Relaxed structures from a DFT study of these cases:
- MoCl5 adsorbed on a full inhibitor layer of butanethiol (bound by BuSH → C4H9S* + H*; 0.7 per nm²) on dried amorphous SiO2, with strained, exposed Si and 1.4 free OH per nm²
- the reaction MoCl5 → MoCl4* + Cl* at a full inhibitor layer of butanethiol (bound by BuSH → C4H9S* + H*; 0.7 per nm²) on dried amorphous SiO2, with strained, exposed Si and 1.4 free OH per nm²
- the reaction [C4H9S]* + MoCl5 → Cl* + [C4H9S]MoCl4 at a full inhibitor layer of butanethiol (bound by BuSH → C4H9S* + H*; 0.7 per nm²) on dried amorphous SiO2, with strained, exposed Si and 1.4 free OH per nm²

They can include metastable forms and reference structures, such as a clean host or a free molecule. Learned potentials proposed many of the starting structures, and made any amorphous part.

A slab (C4H18O58SSi29), relaxed in r2SCAN+rVV10 with the first 34 atoms held:
110
Lattice="12.0481 0 0 -0.1842 12.0409 0 0 0 25" pbc="T T F"
H 6.495 8.504 6
H 1.397 2.37 6.221
H 5.891 4.253 6.189
H 11.44 11.547 6.235
O 0.269 11.591 6.618
O 0.771 2.226 6.933
O 8.161 3.645 7.092
H 10.633 4.226 7.212
Si 6.606 3.958 7.436
Si 6.571 8.685 7.449
Si 0.771 0.764 7.654
O 7.192 10.182 7.744
H 2.94 4.14 7.884
Si 9.444 3.98 8.027
O 5.941 2.668 8.148
O 7.549 7.546 8.092
O 5.076 8.57 8.086
O 2.237 0.405 8.21
O 6.488 5.182 8.481
O 9.145 0.083 8.704
O 11.695 0.874 8.784
O 9.067 5.368 8.81
O 3.884 10.753 8.875
O 9.703 2.679 8.951
Si 7.654 6.183 8.968
Si 7.948 10.878 9.001
Si 3.326 0.06 9.347
Si 10.2 1.178 9.301
Si 4.285 9.267 9.312
O 8.806 9.659 9.647
O 2.968 8.441 9.835
O 6.863 11.426 10.101
O 5.329 9.28 10.562
O 2.308 11.819 10.685
Si 3.092 4.316 9.328
O 3.141 5.906 9.504
Si 5.372 2.489 9.63
O 4.468 1.156 9.664
O 4.438 3.734 10.012
O 1.877 3.612 10.126
O 7.337 6.404 10.541
O 6.685 2.556 10.551
Si 2.856 7.037 10.594
O 10.439 1.149 10.893
O 1.379 6.763 11.211
Si 9.073 9.464 11.265
O 11.792 3.387 11.435
Si 1.351 3.359 11.632
O 10.516 10.07 11.619
O 9.124 3.245 11.697
O 4.056 7.13 11.689
Si 7.089 11.581 11.719
Si 7.713 2.436 11.761
Si 10.549 2.458 11.841
O 8.955 7.942 11.796
O 8.141 0.884 11.9
Si 7.66 6.973 12.019
Si 4.998 8.439 11.969
Si 1.946 0.304 12.101
O 7.977 10.303 12.125
O 1.94 1.941 12.195
O 0.245 11.865 12.274
O 6.398 7.869 12.544
O 1.751 4.607 12.619
Si 1.132 6.127 12.691
O 5.882 11.768 12.8
Si 11.321 10.726 12.85
O 4.196 9.4 12.997
O 6.947 2.843 13.099
O 7.947 5.807 13.108
O 2.63 11.601 13.239
O 11.658 6.035 13.253
O 10.872 2.022 13.36
O 0.143 9.519 13.474
O 1.832 7.258 13.644
O 10.334 11.493 13.918
Si 3.383 10.383 14.009
Si 1.048 8.507 14.363
Si 10.316 0.991 14.471
Si 5.877 11.845 14.469
H 3.388 1.79 14.636
Si 7.477 2.397 14.565
O 8.748 1.371 14.678
H 3.392 4.301 14.688
Si 8.193 5.457 14.697
H 1.216 2.958 14.919
Si 11.303 6.247 14.855
O 2.287 9.484 14.856
O 4.467 11.172 14.935
H 1.063 0.458 15.017
O 6.277 1.354 15.023
O 9.706 6 15.018
H 7.928 11.114 14.996
O 7.963 3.867 15.124
O 7.008 10.854 15.072
O -0.086 7.715 15.268
H 4.876 3.666 15.396
C 3.794 3.717 15.518
H 7.032 7.18 15.54
C 3.168 2.328 15.562
O 7.121 6.228 15.626
C 1.659 2.418 15.761
O 0.04 5.187 15.791
C 0.97 1.074 15.913
H 11.704 4.314 15.921
S 11.23 1.29 16.333
H 3.614 1.74 16.371
H 3.592 4.267 16.439
H 1.389 0.5 16.741
H 1.456 3.018 16.654
